Task: estimate the r2SCAN result for NiNbP in Pnma.
Answer: discrepancy between the Ni d states below E_F and those of Cu 0.43 eV

Task: estimate the r2SCAN result for nickel monoboride in Pnma.
Answer: discrepancy between the Ni d states below E_F and those of Cu 0.55 eV